Calculated properties

| formula | symmetry | case | method | remark | formation energy from the elements [eV/atom] |
|---|---|---|---|---|---|
| MgZnGe2As4 | I-4 | - | LDA | - | -0.17 |
| hexagonal BaAg5 | P6/mmm, hexagonal | - | r²SCAN | - | -0.16 |
| monoclinic TiTa2VC2 | Pm, monoclinic | - | r²SCAN | - | -0.69 |
| cubic Ca6SnS8 | Fm-3m, cubic | - | PBEsol+D3 | doubtful: it includes the strain energy of another functional's geometry | -2.01 |
| orthorhombic RbNa2P | Pmmn, orthorhombic | - | PBEsol+D3(BJ) | - | -0.37 |
| orthorhombic MgScB4 | Pmma, orthorhombic | 2:2 superlattice | r²SCAN | - | -0.56 |
| rhombohedral CsLi2RhCl6 | R-3, rhombohedral | - | r²SCAN | - | -1.66 |
| rhombohedral ordered Ge0.8Sn0.2Te | R-3m, rhombohedral | - | PET-MAD-S 1.6 (machine-learned potential) | - | -0.06 |
| Ti3Bi | Pm-3n | - | HSE06 | doubtful: it includes the strain energy of another functional's geometry | -0.14 |
| trigonal Na2PbSe2 | P-3m1, trigonal | - | r²SCAN | - | -1.01 |
| rhombohedral Hf2CSn | R-3m, rhombohedral | - | optB86b-vdW | - | -0.79 |
| hexagonal V4AuSiC2 | P-6m2, hexagonal | - | LDA | - | -0.53 |
| trigonal TiSi2Se6 | P-31m, trigonal | - | LDA | - | -0.47 |
| tetragonal MoPtAl2 | P4/mmm, tetragonal | - | GGA-PBEsol | - | -0.57 |
| tetragonal WNi3Mg2 | P4/mmm, tetragonal | - | r²SCAN | - | -0.01 |
| monoclinic Sn2Ge2SeS2Te | Pm, monoclinic | - | r2SCAN+rVV10 | - | -0.30 |